antiperovskite Ca3NSb / PBEsol / bulk elastic modulus 63 GPa
α-calcium, biaxially strained by +2% in the (111) plane / r2SCAN / bulk resistivity at room temperature 5.5 μΩ-cm; vs expt.: unstrained Ca (fcc, Fm-3m): resistivity 3.43 μΩ cm (273 K)